Simulation summary

Task: estimate the r²SCAN result for P on Pb's site in Pb2ZrTiO6 [R3m] (on the 3a site with 9 O neighbours at a mean 2.77 Å) (remark: this charge state isn't settled).
Answer: net atomic charge of P from Bader analysis, defect charge state +3 3.87 e, net atomic charge of P from Bader analysis, defect charge state +1 2.31 e and net atomic charge of P from Bader analysis, defect charge state -1 1.11 e

Task: estimate the r²SCAN result for the point defect P_i in 4H-SiC.
Answer: net atomic charge of P from Bader analysis, defect charge state +3 1.32 e, net atomic charge of P from Bader analysis, defect charge state +1 0.24 e and net atomic charge of P from Bader analysis, defect charge state -1 -0.70 e

Task: estimate the r²SCAN result for the point defect P_i in HfSiO4 [I4_1/amd].
Answer: net atomic charge of P from Bader analysis, defect charge state +5 3.89 e, net atomic charge of P from Bader analysis, defect charge state +3 2.29 e, net atomic charge of P from Bader analysis, defect charge state +1 0.95 e, net atomic charge of P from Bader analysis, defect charge state -1 -0.58 e, net atomic charge of P from Bader analysis, defect charge state -3 -1.67 e and net atomic charge of P from Bader analysis, defect charge state -5 -1.90 e

Task: estimate the r²SCAN+rVV10 result for P on Se's site in 2H-WSe2 [P63/mmc].
Answer: net atomic charge of P from Bader analysis, defect charge state -1 -0.66 e

Task: estimate the r²SCAN result for the point defect P_i in c-BAs (remark: may be far off, from a poor partition).
Answer: net atomic charge of P from Bader analysis, defect charge state +1 -0.23 e, net atomic charge of P from Bader analysis, defect charge state 0 -0.56 e and net atomic charge of P from Bader analysis, defect charge state -1 -0.66 e

Q: What does r²SCAN+rVV10 give for the point defect P_In in cubic InAs [F-43m]?
A: The net atomic charge of P from Bader analysis, defect charge state +2 is -0.07 e.

Q: What does r²SCAN+rVV10 give for interstitial P in 1T-HfS2 [P-3m1]?
A: The net atomic charge of P from Bader analysis, defect charge state -1 is -0.15 e.

Q: What does r²SCAN give for the point defect P_i in ordered Hf0.5Zr0.5O2 [P2_1] (ordered alloy) (remark: the guest may have taken a host atom's site)?
A: The net atomic charge of P from Bader analysis, defect charge state -3 is -1.39 e.

Q: What does HSE06 give for Mo-site P in free-standing 2H-MoTe2 single layer (remark: such sites, shapes and spins missed their lab check)?
A: The net atomic charge of P from Bader analysis, charge state -1 is -0.27 e, the d(P–Te) to the nearest neighbour at q = -2 is 2.62 Å and the net atomic charge of P from Bader analysis, charge state -2 is -0.20 e.

Task: estimate the r²SCAN result for P on Si's site in diamond cubic Si [Fd-3m] (remark: may be far off, from a poor partition).
Answer: net atomic charge of P from Bader analysis, defect charge state +1 -1.55 e

Task: estimate the r²SCAN+rVV10 result for the point defect P_i in monoclinic As2Se3.
Answer: net atomic charge of P from Bader analysis, defect charge state +3 0.44 e, net atomic charge of P from Bader analysis, defect charge state +1 0.19 e, net atomic charge of P from Bader analysis, defect charge state 0 0.01 e, net atomic charge of P from Bader analysis, defect charge state -1 -0.09 e and net atomic charge of P from Bader analysis, defect charge state -3 0.00 e

Task: estimate the r²SCAN result for the point defect P_Si in alpha-quartz SiO2 [P3_221].
Answer: net atomic charge of P from Bader analysis, defect charge state +1 3.98 e and net atomic charge of P from Bader analysis, defect charge state -1 2.42 e

Task: estimate the r²SCAN result for P on O's site in wurtzite ZnO [P63mc] (remark: this charge state isn't settled).
Answer: net atomic charge of P from Bader analysis, defect charge state +5 2.49 e, net atomic charge of P from Bader analysis, defect charge state +4 2.60 e, net atomic charge of P from Bader analysis, defect charge state 0 -0.76 e and net atomic charge of P from Bader analysis, defect charge state -1 -0.99 e

Q: What does r²SCAN give for the point defect P_N in Si2CN4 [Aea2] (lattice site of multiplicity 8 and Wyckoff letter b, bonded to 1 C, bond lengths averaging 1.21 Å) (remark: this charge state isn't settled)?
A: The net atomic charge of P from Bader analysis, defect charge state -2 is -0.40 e.

Task: estimate the r²SCAN result for the point defect P_Y in YAl3N4 [Cm] (ordered alloy).
Answer: net atomic charge of P from Bader analysis, defect charge state +2 3.45 e and net atomic charge of P from Bader analysis, defect charge state 0 1.95 e

Q: What does r²SCAN give for the point defect P_In in ordered In0.125Al0.875N [Cm] (ordered alloy)?
A: The net atomic charge of P from Bader analysis, defect charge state +2 is 3.48 e and the net atomic charge of P from Bader analysis, defect charge state 0 is 1.94 e.

Task: estimate the r²SCAN+rVV10 result for the reaction P (adatom) + As (top layer) → P (top layer) + As (adatom) (incorporation of an adatom) on clean (110) surface of GaAs (1.35 nm² supercell).
Answer: Bader charge of the P atom (as an adatom) -0.36 e and Bader charge of the P atom (in the top layer) -0.65 e

Task: estimate the r²SCAN+rVV10 result for the point defect P_i in zinc blende GaSb [F-43m].
Answer: net atomic charge of P from Bader analysis, defect charge state +1 -0.69 e, net atomic charge of P from Bader analysis, defect charge state 0 -0.71 e and net atomic charge of P from Bader analysis, defect charge state -1 -0.83 e

Q: What does r²SCAN give for P on O's site in HfO2 [Pca21] (on the 4a site with 3 Hf + 1 O neighbours at a mean 2.21 Å)?
A: The net atomic charge of P from Bader analysis, defect charge state +7 is 3.79 e, the net atomic charge of P from Bader analysis, defect charge state +3 is 1.04 e, the net atomic charge of P from Bader analysis, defect charge state +1 is -0.28 e, the net atomic charge of P from Bader analysis, defect charge state 0 is -0.96 e and the net atomic charge of P from Bader analysis, defect charge state -1 is -1.38 e.

Q: What does r²SCAN give for the point defect P_O in cubic perovskite SrTiO3?
A: The net atomic charge of P from Bader analysis, defect charge state +5 is 2.34 e, the net atomic charge of P from Bader analysis, defect charge state +3 is 1.07 e and the net atomic charge of P from Bader analysis, defect charge state -1 is -1.30 e.

Task: estimate the r²SCAN result for the point defect P_i in c-BN (remark: the guest may have taken a host atom's site).
Answer: net atomic charge of P from Bader analysis, defect charge state +3 3.20 e and net atomic charge of P from Bader analysis, defect charge state +1 2.42 e

Q: What does r²SCAN give for P on O's site in ceria (CeO2) [Fm-3m]?
A: The net atomic charge of P from Bader analysis, defect charge state +7 is 3.87 e, the net atomic charge of P from Bader analysis, defect charge state +5 is 2.43 e, the net atomic charge of P from Bader analysis, defect charge state +3 is 1.44 e and the net atomic charge of P from Bader analysis, defect charge state -1 is -0.78 e.

Q: What does r²SCAN give for P on O's site in monoclinic ZrO2 [P21/c] (on the 4e site with 3 Zr + 1 O neighbours at a mean 2.21 Å)?
A: The net atomic charge of P from Bader analysis, defect charge state +5 is 2.36 e, the net atomic charge of P from Bader analysis, defect charge state +3 is 1.00 e, the net atomic charge of P from Bader analysis, defect charge state +1 is -0.23 e and the net atomic charge of P from Bader analysis, defect charge state -1 is -1.35 e.

Task: estimate the r²SCAN result for the point defect P_Ta in anosovite-type Ta3N5 (8f Wyckoff site, 6 N neighbours, mean distance 2.09 Å) (remark: this charge state isn't settled).
Answer: net atomic charge of P from Bader analysis, defect charge state +4 3.56 e, net atomic charge of P from Bader analysis, defect charge state +3 3.58 e and net atomic charge of P from Bader analysis, defect charge state 0 3.39 e